DFT results

1. hexagonal Co (#194), freestanding 0.79 nm (0001) film, slab of 4 atomic layers, ordered H adlayer (9.6 atoms/nm²) on the top surface: r2SCAN on rescaled PBEsol geometries (remark: not checked against measurements) hydrogen adsorption energy ΔE_ads per adatom (referenced to ½ H2, negative if favorable, without zero-point correction) -0.51 eV
2. tetragonal CuAl2 (#140), freestanding 1.12 nm (101) film, 18 atomic planes, both surfaces ending in Al 0.34 Å above the adjacent Cu plane as cut, ordered H overlayer adsorbed on the upper surface at a coverage of 4.3 atoms nm⁻²: RPBE on rescaled r2SCAN geometries (remark: not checked against measurements; for the clean film: partly reconstructed from the ideal cut) hydrogen adsorption energy ΔE_ads per adatom (referenced to ½ H2, negative if favorable, without zero-point correction) -0.19 eV